{"formula": "Zn2Fe(PO4)2", "sg": "P-1", "xc": "r2SCAN+U", "effective density of valence states at 300 K [per cm³]": 1.5e+21, "distance to the next valence band of its spin [eV]": 1.68, "distance to the valence top of the other spin [eV]": 1.25}